DFT results

| crystal | space group | case | functional | remark | result |
|---|---|---|---|---|---|
| CsNiC2N2Br | I4/mmm | - | DFT (r2SCAN) | - | incompressibility 35 GPa |
| tetragonal Pb5SSe2Te2 | No. 107 | (100) face, 9.3 Å thick | hybrid DFT (HSE06) | - | nearest-neighbor distance averaged over all atoms 2.894 angstrom; film thickness measured between the outermost atomic centers 6.419 angstrom; minimum atomic pair distance r_min 2.682 angstrom |
| orthorhombic scandium nickel boride (ScNi3B2) | No. 74 | neutral vacant nickel site (4-fold site), periodic cell with 36 atoms | DFT-PBEsol | - | density of states within about 0.4 eV of the Fermi energy 0.531 states/eV per atom |
| rhombohedral niobium vanadium carbide (NbV2C2) | No. 166 | (11-20) face, 6.0 Å thick | DFT-PBEsol | - | density of states within about 0.2 eV of the Fermi energy 0.820 states/eV per atom |
| Pt3Cu2 | P4/m | neutral Cu-on-Pt antisite (next to 4 Cu and 8 Pt), 30-atom cell, Pt-rich | DFT-PBEsol | - | formation energy E_f 0.02 eV |
| rhombohedral Ca-Rh-Al compound Ca2RhAl | No. 160 | - | PET-OMAD-S (machine-learned potential) | - | lowest zone-center optical phonon frequency (negative if imaginary) 116.5 cm-1 |
| cubic Ta4GaTe4S4 | No. 216 | - | hybrid DFT (HSE06) | - | formation enthalpy -0.83 eV atom⁻¹ |
| beta-LiVPO5 | - | lithium-site magnesium, on 1 of 4 sublattice sites | DFT (r2SCAN) | - | lattice parameter along the a axis 7.170 angstrom; lattice parameter b 6.406 angstrom; lattice parameter c 7.275 angstrom; average distance from the dopant site to its 6 nearest neighbors 2.073 angstrom; ΔV_atom/V_atom 0.410 % |
| TiPdSi | Pnma | (001) surface, 14.7 Å film | DFT-PBEsol | - | work function Φ 4.01 eV |
| La3CrAlS7 | P63 | neutral S vacancy (site 3 of 3), 24-atom cell, from the pure elements | SCAN+rVV10 | doubtful: it includes the strain energy of another functional's geometry | formation energy E_f 4.00 eV |
| Mg3Ni2In2 | R-3m | neutral In vacancy, 28-atom cell | optPBE-vdW | doubtful: this method may have relaxed the cell to another structure than the given one | density of states within about 0.4 eV of the Fermi energy 0.430 states/eV per atom |
| ZrGa2-type TiAl2 | - | aluminum-site platinum (site 1 of 3), on 1 of 24 sublattice sites | r2SCAN+SOC | - | substitutional energy -1.42 eV |
| monoclinic Sb3As5Te6 | No. 6 | - | DFT (r2SCAN) | - | average bond length from Sb to its 3 closest atoms 2.837 angstrom |
| tetragonal LaNbPO | No. 129 | - | PBEsol+DMFT | - | long-time d-shell moment in the paramagnet (maximum over sites) 0.190 μ_B; largest instantaneous d-shell moment m_inst 1.720 μ_B |
| ZrPd14In | P4/mmm | neutral Pd vacancy (site 5 of 5), 32-atom cell | DFT-PBEsol | - | density of states within about 0.4 eV of the Fermi energy 1.031 states/eV per atom |
| rhombohedral Rh4As4Te3Se | No. 146 | - | hybrid DFT (HSE06) | - | polycrystalline shear modulus in the Voigt-Reuss-Hill approximation 90.57 GPa; Young's modulus E in the Hill approximation 223.2 GPa; formation energy referenced to the P213 phases of RhAsTe and RhAsSe 18.66 meV atom⁻¹; ν_H 0.232; polycrystalline longitudinal sound velocity 5.513 km/s; v_t (polycrystal) 3.256 km/s |
| tetragonal calcium aluminum telluride (CaAl2Te4) | No. 97 | - | PET-MAD-S 1.6 (machine-learned potential) | without LO-TO splitting | top zone-centre optical mode 354 cm-1 |
| MgLa2MnO6 | R-3 | (11-20) surface, 5.5 Å film | hybrid DFT (HSE06) | doubtful: the result may have an error that comes from the set-up or the analysis | largest single-site spin moment (m_max) 2.587 μ_B |
| orthorhombic vanadium hafnium molybdenum oxide (V2HfMoO8) | No. 35 | - | r2SCAN-L | - | density of states within about 0.4 eV of the Fermi energy 0.402 states/eV per atom; DOS spin polarization near E_F 48.41 %; largest single-site spin moment (m_max) 1.269 μ_B |
| trigonal Rh-Ni-Al compound Rh3NiAl6 | No. 156 | (11-20) face, 6.2 Å thick | DFT-PBEsol | - | work function Φ 4.72 eV |
| TaRh | - | (001) film, about 11 Å thick ({0001} on the underlying hexagonal axes), with Ir for the outermost Rh | mBEEF | - | work function Φ 4.58 eV |
| In5Ge | Cmmm | - | DFT-PBEsol | - | calculated E_g 0.00 eV |
| tetragonal La-Y-Mg-Cd compound LaYMg2Cd4 | No. 123 | - | DFT (r2SCAN) | - | formation enthalpy -0.36 eV atom⁻¹ |
| CrCoGe | P63/mmc | Ga substituting for Ge, 1 in 12 | DFT-PBEsol | - | substitutional energy 0.26 eV |
| tetragonal Ta-Mo-Cr compound Ta3Mo4Cr | No. 123 | (110) face, 8.9 Å thick | DFT (r2SCAN) | - | nearest-neighbor distance averaged over all atoms 2.633 angstrom; film thickness measured between the outermost atomic centers 6.795 angstrom; minimum atomic pair distance r_min 2.416 angstrom |
| hexagonal scandium copper silicide (Sc3Cu4Si2) | No. 189 | (10-10) face, 16.4 Å thick | DFT (r2SCAN) | - | surface energy σ 1.88 J m⁻² |
| Ta2RuCo3Ni2 | Cmmm | - | SevenNet-l3i5 (machine-learned potential) | - | v_t (polycrystal) 2.197 km/s; Debye temperature from elastic wave velocities 316.4 K |
| NiPdF10 | P-1 | - | TM | - | density of states within about 0.4 eV of the Fermi energy 0.724 states/eV per atom; DOS spin polarization near E_F -53.71 %; largest single-site spin moment (m_max) 1.237 μ_B |
| NiTl2OsO6 | Fm-3m | In substituting for Ni, 1 in 4 | PBEsol+U | not the ground state | net magnetic moment of the simulation cell (spin only) 6.999 μ_B; largest single-site spin moment (m_max) 1.767 μ_B |
| orthorhombic Ga3Al3P2As4 | No. 25 | - | GFN1-xTB (tight binding) | - | incompressibility 64 GPa |
| monoclinic ZrSnS2Se2 | No. 12 | selenium-site bismuth (next to 1 Sn and 2 Zr), on 1 of 8 sublattice sites | HSE06+D3(BJ) | - | calculated energy gap between occupied and unoccupied states 0.000 eV |
| rhombohedral Mg2Zn3STe4 | No. 160 | - | DFT-PBEsol | - | lowest zone-center optical phonon frequency (negative if imaginary) 27.88 cm-1 |